r²SCAN gives orthorhombic Cu3TaSe2S2 (Cmm2) a m_e* of 1.20 m0.